Q: What does r2SCAN+U give for CoUO3 in Pnma?
A: The density ρ is 9.61 g cm⁻³.

Q: What does r2SCAN+rVV10 give for MnNi6BeTe in Amm2?
A: The atomic volume is 12.7 Å^3/atom.

Task: estimate the DFT-PBEsol result for LuCrO4 in I41/a.
Answer: magnetic moment 0.17 μB per atom

Task: estimate the r2SCAN+U result for Cs4Mo2O7(O2) in P1.
Answer: formation energy -2.02 eV/atom